{"compound": "interstitial hydrogen close to the interface of o-HfO2(100) with amorphous Al2O3", "system": "depth 6.3 Å in o-HfO2 (from interface 2), 1 O neighbours at q = +1, 2 Hf neighbours at q = -1", "method": "TASK", "remark": "one site in one model; its depth differs with its charge; the same calculation in HSE06 missed its lab check", "position of the +1/-1 level above the valence-band top of orthorhombic HfO2 [eV]": 3.54}
{"compound": "interstitial hydrogen close to the interface of o-HfO2(100) with amorphous SiO2", "system": "depth of 1.9 Å in amorphous SiO2 from interface 1, 1 O neighbor(s) in charge state +1, 1 Si neighbor(s) in charge state -1", "method": "HSE06 hybrid DFT", "remark": "one site in one model; a metastable level; the H stays a proton, with its electrons on the stack's own atoms; this method missed its lab check", "position of the +1/0 level above the valence-band top of orthorhombic HfO2 [eV]": 5.72, "(+1/0) charge transition level relative to the o-HfO2 CBM, measured downward [eV]": 0.31, "(+1/0) charge transition level above the a-SiO2 VBM [eV]": 6.25, "separation between the amorphous SiO2 conduction-band edge and the +1/0 trap level, E_C − E_t [eV]": 1.22}